DFT results

r2SCAN meta-GGA predicts that the L12 Al3Sc(111) / 6 atomic planes of rock-salt TiN(001) / L12 Al3Sc(111) junction (lowest layer first, 2D unit cells matched 3:10:3, largest strain 2.3%, close-packed atomic rows parallel, two aligned leads) (remark: this method missed its lab check; an idealized interface) has a W<sub>ad</sub> at the lower Al<sub>3</sub>Sc/TiN interface of 1.25 J/m².